acac loss from adsorbed AlH$_2$(acac), giving AlH$_2$* + acac*, on Cu(111) (acac: acetylacetonate) was studied in rev-vdW-DF2 (remark: this method puts whole depositions too far uphill), where its reaction energy with each species adsorbed separately equals 1.94 eV.
an isolated system of two neutral oxygen atoms (most stable electronic state found within the spin-unrestricted approach) was studied in scalar-relativistic PBE0 (remark: unlike r2SCAN's), where its net number of unpaired electrons at 0.5 Å equals 0.00.